Computed values

According to LAK, GeSnSi2O8 (space group P3, No. 143) (remark: doubtful: it includes the strain energy of another functional's geometry) has a mixing energy relative to GeSi3O8 and GeSn3O8 in the P3 structure of 5.321 meV atom⁻¹.

At the PBE+D3 level, GeSn2SiO8 (space group P3, No. 143) (remark: doubtful: it includes the strain energy of another functional's geometry) shows a mixing energy relative to GeSi3O8 and GeSn3O8 in the P3 structure of -0.876 meV atom⁻¹.